Simulation summary

When monoclinic KMgCuS2 (space group P2/c) is calculated with DFT (r2SCAN), the average volume per atom is 23.6 Å^3/atom.

When YCuGa2Al4 (space group P4/mmm) is calculated with DFT (r2SCAN), the density of electronic states g(E) within roughly 0.2 eV on either side of the Fermi level is 0.246 states/eV per atom.

We ran DFT-PBEsol on tetragonal Sc2RuMg2 (space group I4/mmm) and found that its average volume per atom is 20.2 Å^3/atom.

We ran PET-OMat-S (machine-learned potential) on tetragonal Co2FeZn (space group P4/mmm) and found that its bulk modulus B is 159 GPa.

We ran MS-PBEl on orthorhombic aluminum monoxide (space group Immm) and found that its average volume per atom is 12.8 Å^3/atom.

We ran HISS+SOC on TaWMoP3 (space group R3) and found that its calculated band gap is 0.00 eV.

We ran DFT (LDA) on tetragonal Ba5In (space group P4/mmm) and found that its density of electronic states g(E) within roughly 0.4 eV on either side of the Fermi level is 1.484 states/eV per atom.

We ran DFT-PBEsol on Ti4Cd3 (space group P6/mmm) and found that its density of electronic states g(E) within roughly 0.2 eV on either side of the Fermi level is 1.237 states/eV per atom, its degree of spin polarisation around E_F is -9.85 %, its G_H is 50.00 GPa, its polycrystalline Young's modulus (Hill) is 129.9 GPa, its C11 is 183.1 GPa and its C12 is 69.58 GPa.

We ran DFT (r2SCAN) on hexagonal In2Sn (space group P6_3/mmc) (remark: doubtful: the k-mesh, or the interpolation on it, may be too coarse) and found that its unit cell dimension a is 5.466 Å and its lattice constant c is 6.244 Å.

We ran AK13 on ScCu3Al2O6 (space group P-3m1) and found that its ε_∞ (isotropic average) is 5.142, its polarization-averaged long-wavelength refractive index is 2.268 and its optical birefringence (extraordinary minus ordinary) is -0.276.

We ran DFT-PBEsol on tetragonal BaMgCuAs2 (space group I-4m2) and found that its average volume per atom is 22.0 Å^3/atom.

When cubic La3AlO (space group Pm-3m) is calculated with PBEsol+D3(BJ), the calculated band gap is 0.00 eV.